* amorphous InGaZnO4 with 6.9 OH per nm², N atom (bonded to 2 H and N; accepting an H bond from O) of intact adsorbed N2H4, coverage 0.86 per nm²: PBEsol ΔSCF on r2SCAN+rVV10 geometries (remark: not checked against measurements; one small patch, and a learned potential made the glass; the surface is metastable, as it has a lower form) core-level N 1s binding-energy shift (relative to N bonded to 2 H and N in gaseous N2H4) -1.28 eV